Calculated properties

[GFN1-xTB (tight binding)] cubic indium phosphide (space group F-43m, no. 216), uniaxial [001] strain of -3%: E(ε) − E(0) = 3.500 meV per atom, σ (uniaxial, tension positive) = -1.385 GPa
[PBEsol+D3(BJ)] B1 lithium fluoride, (111) biaxial strain, ε = +1%: E(ε) − E(0) = 0.413 meV per atom, mean biaxial stress (tension positive) = 1.749 GPa
[PBE+D3] MgO (space group Fm-3m), -1% biaxial strain in the (110) plane (remark: doubtful): E(ε) − E(0) = 2.240 meV per atom, mean biaxial stress (tension positive) = -3.916 GPa
[MEAM (force field)] vanadium (V) (space group Im-3m, no. 229), (001) biaxial strain, ε = -0.5%: E(ε) − E(0) = 0.499 meV per atom, mean biaxial stress (tension positive) = -1.147 GPa
[GGA-PBE] Sn2GeSi (space group P-4m2, no. 115), (001) biaxial strain, ε = +3.6%: E(ε) − E(0) = 18.20 meV per atom, mean biaxial stress (tension positive) = 2.800 GPa
[EAM (force field)] gamma-TiCu, (001) biaxial strain, ε = +2%: E(ε) − E(0) = 2.658 meV per atom, mean biaxial stress (tension positive) = 1.387 GPa
[Stillinger-Weber (force field)] Zn2SSe (space group P-4m2, no. 115), (001) biaxial strain, ε = -1%: E(ε) − E(0) = 1.372 meV per atom, mean biaxial stress (tension positive) = -1.030 GPa
[MACE-MPA-0 (machine-learned potential)] ZnGeN2 (space group R-3m), +1% biaxial strain in the (0001) plane, other dimensions held: E(ε) − E(0) = 2.956 meV per atom, mean biaxial stress (tension positive) = 4.628 GPa
[GGA-PBEsol] cubic perovskite cesium cadmium fluoride, (001) biaxial strain, ε = -1%: E(ε) − E(0) = 1.463 meV per atom, mean biaxial stress (tension positive) = -1.296 GPa
[Stillinger-Weber (force field)] zinc-blende cadmium telluride, (001) biaxial strain, ε = +1%: E(ε) − E(0) = 0.985 meV per atom, mean biaxial stress (tension positive) = 0.454 GPa
[GGA-PBEsol] BeZnSeTe (space group P3m1, no. 156), +1.5% biaxial strain in (0001), no Poisson relaxation: E(ε) − E(0) = 4.326 meV per atom, mean biaxial stress (tension positive) = 2.113 GPa
[MEAM (force field)] aluminum (Al) (space group Fm-3m, no. 225), uniaxial [110] strain of +0.5%: E(ε) − E(0) = 0.102 meV per atom, σ (uniaxial, tension positive) = 0.389 GPa
[GGA-PBEsol] rutile tin dioxide, -3% biaxial strain in (001), no Poisson relaxation: E(ε) − E(0) = 30.77 meV per atom, mean biaxial stress (tension positive) = -14.04 GPa
[rSCAN] HfSiC2 (space group P-4m2, no. 115), (001) biaxial strain, ε = -1%: E(ε) − E(0) = 2.673 meV per atom, mean biaxial stress (tension positive) = -2.834 GPa
[PET-MAD-S 1.6 (machine-learned potential)] BeSO4 (space group I-4), +2.4% biaxial strain in the (001) plane: E(ε) − E(0) = 2.035 meV per atom, mean biaxial stress (tension positive) = 1.141 GPa
[GGA-PBEsol] Mg2SiO4 (space group Fd-3m), +2.4% uniaxial strain along [001]: E(ε) − E(0) = 4.156 meV per atom, σ (uniaxial, tension positive) = 6.044 GPa
[PBE+D3(BJ)] cubic zinc sulfide, uniaxial [111] strain of +1%: E(ε) − E(0) = 0.677 meV per atom, σ (uniaxial, tension positive) = 1.176 GPa
[GGA-PBEsol] zincite (zinc oxide), uniaxial [0001] strain of -1%: E(ε) − E(0) = 0.564 meV per atom, σ (uniaxial, tension positive) = -1.404 GPa
[SevenNet-0 (machine-learned potential)] tetragonal barium peroxide (space group I4/mmm, no. 139), (001) biaxial strain, ε = -2.4%: E(ε) − E(0) = 11.11 meV per atom, mean biaxial stress (tension positive) = -4.521 GPa
[r²SCAN] SrZn2Sb2 (space group P-3m1, no. 164), (0001) biaxial strain, ε = +3%: E(ε) − E(0) = 14.42 meV per atom, mean biaxial stress (tension positive) = 2.688 GPa
[MEAM (force field)] fcc Ir (space group Fm-3m), +3% biaxial strain in the (001) plane: E(ε) − E(0) = 45.64 meV per atom, mean biaxial stress (tension positive) = 16.28 GPa
[GGA-PBEsol] antifluorite lithium selenide, (111) biaxial strain, ε = -1%: E(ε) − E(0) = 1.102 meV per atom, mean biaxial stress (tension positive) = -0.861 GPa
[r²SCAN] rock-salt magnesium sulfide (space group Fm-3m, no. 225), uniaxial [001] strain of +3%: E(ε) − E(0) = 5.760 meV per atom, σ (uniaxial, tension positive) = 3.344 GPa
[r²SCAN] calcium carbide-I (space group I4/mmm, no. 139), uniaxial [110] strain of +0.5%: E(ε) − E(0) = 0.104 meV per atom, σ (uniaxial, tension positive) = 0.526 GPa
[GGA-PBEsol] PtS (space group P42/mmc), -3% biaxial strain in the (001) plane, other dimensions held: E(ε) − E(0) = 32.22 meV per atom, mean biaxial stress (tension positive) = -9.509 GPa
[SevenNet-0 (machine-learned potential)] NaNCO (space group R3m, no. 160), (0001) biaxial strain, ε = -1%: E(ε) − E(0) = 0.400 meV per atom, mean biaxial stress (tension positive) = -0.442 GPa
[GGA-PBE] alpha-germanium telluride (space group R3m, no. 160), +2% biaxial strain in (0001), no Poisson relaxation: E(ε) − E(0) = 6.531 meV per atom, mean biaxial stress (tension positive) = 1.951 GPa
[MEAM (force field)] face-centered cubic palladium, under uniaxial strain of +2.4% in the [001] direction, other dimensions fixed: E(ε) − E(0) = 5.850 meV per atom, σ (uniaxial, tension positive) = 5.168 GPa
[PET-OMat-S (machine-learned potential)] CaF2-type cobalt disilicide, uniaxial [001] strain of -1%: E(ε) − E(0) = 0.728 meV per atom, σ (uniaxial, tension positive) = -1.901 GPa
[PET-OMAD-S (machine-learned potential)] zinc-blende aluminum arsenide (space group F-43m, no. 216), uniaxial [001] strain of +0.8%: E(ε) − E(0) = 0.318 meV per atom, σ (uniaxial, tension positive) = 0.546 GPa
[LDA] MgZn2O3 (space group I4/mmm, no. 139), uniaxial [001] strain of -1.5%: E(ε) − E(0) = 1.464 meV per atom, σ (uniaxial, tension positive) = -3.271 GPa
[GGA-PBE] 2H-silicon carbide, (10-10) biaxial strain, ε = +3%: E(ε) − E(0) = 29.56 meV per atom, mean biaxial stress (tension positive) = 14.54 GPa